Simulation summary

r2SCAN ΔSCF on r2SCAN+rVV10 geometries gives a surface Ti atom (bonded to H and 9 Ti, and to N of the adsorbate; 0.1 Å above the adsorbate-free surface's top heavy atom) beside the adsorbed product of the step N2H4 → NHNH2* + H* (N2H4 dissociates at a bond to H) on clean Ti(0001) surface (0.84 nm⁻² coverage) (remark: its lab check passed, but had no case like this; the product may have lower forms) a Ti 2p3/2 core-level binding energy (CLBE, Fermi-level reference, aligned to one measured peak) of 453.84 eV, a Ti 2p3/2 CLS relative to the substrate component of 0.11 eV, a Ti 2p3/2 XPS shift due to initial-state effects, measured from the substrate's own peak of 0.22 eV and a core-hole screening contribution to the Ti 2p3/2 BE shift relative to the substrate signal of -0.11 eV. r2SCAN+rVV10 gives 2H-stacked MoSe2 (P63/mmc) in which tungsten substitutes for 4.17% of the molybdenum atoms (impurity density 6.7×10²⁰ cm⁻³) (layered bulk, ordered array of neutral dopants, undoped r2SCAN+rVV10 cell) (remark: not checked against measurements) a mean linear eigenstrain of the cell of 0.001 %, a c-axis strain εc for an unconstrained cell of 0.007 %, a basal-plane strain upon cell relaxation of -0.002 %, a linear lattice dilation per unit dopant density of 0.02 Å³ and a calculated ΔEg from dopant-induced strain only of 0.000 eV. DFT-r2SCAN predicts that an In atom (bonded to 5 O and 1 H; to 6 O without the defect; 2.34 Å from the defect) at an O vacancy holding one H (charge +1; as H on metal; the missing O was bonded to 1 In and 3 Zn; nearest metals Zn at 1.8 Å, Zn at 2.0 Å, In at 2.4 Å, Zn at 2.5 Å and Zn at 3.0 Å) in amorphous indium zinc oxide with an atomic In:Zn ratio of 1:3 (remark: such values missed their lab check, which had only other elements; a learned potential made the glass) has a ¹¹⁵In C_Q of 182 MHz and an EFG asymmetry parameter η of 0.70. optB86b-vdW on r2SCAN geometries predicts that Ca impurity in Nb [Im-3m] (remark: the same calculation in r2SCAN missed its lab check on differences between solutes) has an activation energy for vacancy-mediated diffusion at equilibrium, referenced to the most stable site of 2.76 eV.